Calculated properties

FeAsCl (010) (Pmn2_1), film thickness 11.4 Å | DFT (PBE) (remark: doubtful) | conduction band minimum below the vacuum level 4.66 eV
K2Sb2HfS6 (10-10) (P-3), film thickness 17.6 Å | B3LYP+D3(BJ) | conduction band minimum below the vacuum level 2.07 eV
Tl3Br2I (11-20) (P-6m2), film thickness 4.5 Å | HSE03 | conduction band minimum below the vacuum level 2.41 eV
MoWS2Te2 (Cm), nanosheet, 1 monolayer | PBE+D3(BJ) (remark: doubtful) | conduction band minimum below the vacuum level 3.20 eV
Ge2SSe (P2_1/m), nanosheet, 1 monolayer | DFT-LDA | conduction band minimum below the vacuum level 3.49 eV
RbCsSe (100) (P4/nmm), film thickness 11.5 Å | PW91 | conduction band minimum below the vacuum level 0.84 eV
Ga2In2Se3Te (Pm), nanosheet, 1 monolayer | PBEsol+D3(BJ) (remark: doubtful) | conduction band minimum below the vacuum level 3.98 eV
AlGaN2 (Pca21), (100) surface, 13.7 Å film | PW91 | conduction band minimum below the vacuum level 3.57 eV